Computed values

crystal, space group, system, theory, result
In2GaAs2Sb, Imm2, "(010) surface, 19.3 Å film", r2SCAN, electron affinity 4.10 eV
CaI2, Pnnm, "(001) surface, 4.5 Å film", LDA, surface energy 0.28 J/m2
CoNiGeSi (100) surface, P2₁, 4.5 Å thin film, PW91, density of states within about 0.2 eV of the Fermi level 0.621 states/eV per atom
Al2PAs, P3m1, -, HSE06@PBE, calculated band gap 2.38 eV